First-principles data

Within LAK on r2SCAN geometries, a Ga atom (bonded to 4 O; 3.53 Å from the defect) at an O vacancy (charge 0; the missing O was bonded to 2 In and 1 Ga; nearest metals Ga at 1.8 Å, In at 1.8 Å, In at 2.7 Å, Ga at 2.9 Å and Zn at 3.3 Å) in a-InGaZnO$_4$ (low density, 5.53 g/cc) (remark: such values missed their lab check; a learned potential made the glass) is found to have a ⁷¹Ga QCC (C_Q) of 22.1 MHz.